Computed values

Crystal & Space group & Case & Method & Remark & Result \\
\hline
AgCuCdSiSe$_4$ & I$\bar{4}$ & Va$_{Si}$ & r²SCAN with HSE06 band edges & further charges may be stable & emission width at 300 K (electron capture at charge +2) 0.30 eV \\
ScI$_3$ & R$\bar{3}$ & Va$_{I}$ & r²SCAN+rVV10 with HSE06 band edges & - & emission width at 300 K (hole capture at charge 0) 0.35 eV \\